First-principles data

tetragonal SrTiO3(001) with TiO2 termination, initially bare, after uptake of 2.5 HF/nm², surface unit cell of 1.21 nm² by r2SCAN+rVV10 (remark: a rebuilt layer, which a real surface needn't reach; from a provisional projection) → mean ICOHP of the intact back bonds to Sr, Ti before the modification (surface O bonded to 1 H of the added atoms) -2.65 eV, mean ICOHP of the intact back bonds to Sr, Ti after the modification (surface O bonded to 1 H of the added atoms) -1.49 eV
cubic Y2O3 (space group Ia-3), N dopant on an O site next to a vacant Y site (N_O–Vac_Y), charge -3, spin 1/2, on the Y site with 6 O at a mean 2.28 Å, about C1 symmetry, nucleus: O with 4 Y at 2.22 to 2.38 Å, 2.89 Å from the atom with the most spin by r2SCAN on HSE06 geometries → electric quadrupole interaction constant eQV_zz/h of O-17 -1.09 MHz, local spin population from Voronoi analysis 0.024 electrons
A-type La2O3, Ge dopant on a La site next to a N dopant on an O site (Ge_La–N_O), charge +1, spin 1/2, on the O site with 4 La at a mean 2.39 Å, about C1 symmetry, nucleus: La with 6 O at 2.35 to 2.75 Å and 1 N at 2.61 Å, 2.61 Å from the atom with the most spin by PBEsol on HSE06 geometries (remark: this charge is never the stable one) → local spin population from Voronoi analysis 0.003 electrons
aqueous conversion of [Ga(C5H7NO4)(H2O)3]⁺ (octahedral, singlet, ligand bound by 1 amine N and 2 carboxyl O) to [Ga(C5H8NO4)(OH)(H2O)3]⁺ (octahedral, singlet, ligand bound by 1 amine N and 1 carboxyl O, protonated at carboxyl O), balanced by liquid water; ligand, in any protonation state: L-glutamate by PBE0-D3(BJ)/SMD//B3LYP-D4 with no outer waters (remark: not checked against measurements) → standard Gibbs free energy change at 25 °C 4.3 kJ mol⁻¹
ZnS(110) (B3 structure) with a partially dissociated H2S layer (1:1 with surface Zn, one-third present as SH + H), band of the S-H stretch of hydrogen-bonded SH2 bonded to Zn (the higher in wavenumber of 2 such; one mode per cell) at the reacting site before the step S-H* + HfCl4 → S-HfCl3* + HCl, 1.2 nm² supercell by r2SCAN+rVV10 (remark: rough for a hydrogen-bonded group) → Morse estimate of the anharmonic vibrational wave number 2079 cm^-1
insertion RuF5(g) + SiCl2(g) → Ru(SiCl2F)F4(g) by CCSD(T)//ωB97X-D3(BJ) (remark: the same calculation in ωB97M-V missed its lab check on transition metals' reaction enthalpies; a species has a lower, rearranged form) → reaction enthalpy ΔHr (298 K) -442.9 kJ mol⁻¹
α-cristobalite SiO2(101) with 4.9 single silanols per nm², surface O atom (bonded to Si, and to B of the adsorbate; 0.3 Å below the adsorbate-free surface's top heavy atom) beside the adsorbed product of the step O-H* + B(OEt)3 → O-B(OEt)2* + EtOH, coverage 0.61 per nm² by PBEsol ΔSCF on r2SCAN+rVV10 geometries (remark: its lab check passed, but had no case like this; the product may have lower forms) → binding energy Eb of the oxygen 1s level with respect to the vacuum level of the surface without adsorbates (calibrated to one measured line) 538.03 eV, O 1s BE shift from the substrate signal 0.09 eV
a-InGaZnO4 surface, OH coverage 6.9 nm⁻², reaction O-H* + O-GaMe2* → (O)2GaMe* + CH4 (later ligand exchange; following O-H* + GaMe3 → O-GaMe2* + CH4; the grafted Ga is bonded to two O of the surface), surface cell area 1.16 nm² by ωB97M-V//r2SCAN+rVV10 (remark: r2SCAN+rVV10 missed its lab check on barriers; one patch of a glass that a learned potential made; other bonds change too; the ligand first passes to the surface, so it's no direct exchange) → activation barrier, largest rise from a minimum to a saddle 1.61 eV, barrier of the reverse reaction, largest rise from a local minimum to a saddle point 1.09 eV
a free-standing (001) film of 6 cation layers cut from polar orthorhombic (Pca21) Hf0.5Zr0.5O2, polar axis c, Hf and Zr in alternate planes, 1×2 cell, with 2 × (OH⁻ added on the positive face and H⁺ added on the negative face), doped with 1 Mg for Hf and 1 O vacancy per 53 Å² cell, dopants in the outermost cation layer at the polarization's positive face by r2SCAN on r2SCAN+rVV10 geometries (remark: not checked against measurements) → magnesium dissolution energy (rock-salt MgO in, monoclinic HfO2 out) 0.232 eV per Mg
H3PO4-promoted aqueous-phase hydrolysis of the Si-O linkage in the Si(OSiH3)F2-OSiH3 cluster representing SiO2, 3 additional explicit H₂O, etchant at 1 mol L⁻¹, associative reaction path by B3LYP-D4/C-PCM (remark: this method missed its lab check) → Gibbs free energy increase at 25 °C between the two points that define the ωB97M-V barrier 58.5 kJ mol⁻¹
a-InGaO (In:Ga = 2:1), O atom (bonded to 3 In and 1 Ga; 3.83 Å from the defect) at an O vacancy (charge +2; the missing O was bonded to 3 In; nearest metals In at 2.3 Å, In at 2.6 Å, Ga at 2.9 Å, In at 3.3 Å and Ga at 3.4 Å) by LAK on r2SCAN geometries (remark: such values missed their lab check; a learned potential made the glass; the sign means little, as η is near 1) → ¹⁷O quadrupolar coupling constant C_Q -2.15 MHz
Ge vacancy near the Ge/Si(001) interface with the Ge pseudomorphic, on the Ge side, 8.0 Å from interface 1, site with 4 Ge nearest neighbors, Fermi level at the Ge valence band maximum, Ge reservoir by HISS (remark: one site in one model; not checked against measurements) → formation energy for a defect charge of 0 2.45 eV, formation energy for a defect charge of -1 2.68 eV, formation energy for a defect charge of -2 3.17 eV
AlSb (F-43m) with Ge on 3.12% of the Al sites (5.4×10²⁰ cm⁻³), periodic array of neutral dopants, at the undoped r2SCAN+rVV10 lattice, no spin-orbit coupling by r²SCAN (remark: not checked against measurements) → total magnetization per dopant atom 0.26 Bohr magnetons, local magnetization on Ge 0.03 Bohr magnetons, moment carried by the atoms neighbouring germanium 0.10 Bohr magnetons
N_ad on Ti5Si3(0001) (mixed Si/Ti termination), 2.1 N/nm², most stable site by BEEF-vdW on rescaled rev-vdW-DF2 geometries (remark: the same calculation in rev-vdW-DF2 missed its lab check on pure metals) → adsorption energy of N relative to gas-phase NH3 − 3/2 H2 (negative = exothermic) -1.51 eV
wurtzite ZnO (space group P6_3mc), Ag dopant on a Zn site next to a Sn dopant on a Zn site (Ag_Zn–Sn_Zn), most favourable atomic arrangement for each defect charge by HSE (remark: not checked against measurements) → (2+/+) level relative to the valence band maximum 0.41 eV, pressure coefficient of ε(+2/+1) − EV -9 meV/GPa, pressure derivative of the (+2/+1) level depth below the conduction-band minimum 25 meV/GPa
gas-phase abstraction from RhH(PF3)4 by atomic hydrogen to form Rh(PF3)4 and H2 by transition-state theory with Eckart tunneling on PBE0-D3(BJ)//ωB97X-D3(BJ) (remark: not checked against measurements) → common logarithm of the high-pressure limiting rate coefficient in cm³ molecule⁻¹ s⁻¹ at 100 °C -10.0, common logarithm of the high-pressure limiting rate coefficient in cm³ molecule⁻¹ s⁻¹ at 200 °C -10.1, common logarithm of the high-pressure limiting rate coefficient in cm³ molecule⁻¹ s⁻¹ at 300 °C -10.1, common logarithm of the high-pressure limiting rate coefficient in cm³ molecule⁻¹ s⁻¹ at 400 °C -10.1